{"formula": "bare (001) surface of C54-TiSi₂", "case": "surface Ti atom (bonded to H and 8 Si; level with the adsorbate-free surface's top heavy atom) beside intact adsorbed SiH2Cl2, adsorbed at an areal density of 0.64/nm²", "xc": "r²SCAN ΔSCF on r²SCAN+rVV10 geometries", "remark": "its lab check passed, but had no case like this; the thin slab distorts; the surface is metastable, as it has a lower form; at best metastable, as a reacted form is lower", "Ti 2p3/2 BE shift from the substrate signal [eV]": 0.56, "initial-state contribution to the substrate-referenced titanium 2p3/2 binding-energy shift [eV]": 0.95, "relaxation contribution to the Ti 2p3/2 chemical shift with respect to the substrate peak [eV]": -0.39}
{"formula": "bare TiN(100)", "case": "surface Ti atom (bonded to 5 N, and to O of the adsorbate; 0.1 Å above the adsorbate-free surface's top heavy atom; one of 2 alike) beside intact adsorbed MoO2Cl2, coverage 0.86 per nm²", "xc": "PBEsol ΔSCF on r²SCAN+rVV10 geometries", "remark": "its lab check passed, but had no case like this", "Ti 2p3/2 BE shift from the substrate signal [eV]": 0.36}